With r²SCAN, we obtain for K2MnVO4 (I-4) a ΔH_f of -2.19 eV per atom. With r2SCAN+rVV10, we obtain for CeBi2O4Se (P4/mmm) a ΔH_f of -2.09 eV per atom. With r²SCAN, we obtain for rhombohedral Cu3FePdO8 (R-3m) a ΔH_f of -0.56 eV per atom. With GGA-PBE, we obtain for double perovskite NaLa2TaO6 a ΔH_f of -3.07 eV per atom. Calculations on orthorhombic CeGaSb2 (C2221) with GGA-PBE yield a ΔH_f of -0.62 eV per atom. Calculations on monoclinic CoRuSb3As (C2/m) with r²SCAN yield a ΔH_f of -0.20 eV per atom. With r²SCAN, we obtain for rhombohedral Li4SnS3 (R-3m) a ΔH_f of -1.21 eV per atom. Calculations on Mn18VO20 (P-42m) with r2SCAN+U yield a ΔH_f of -1.99 eV per atom.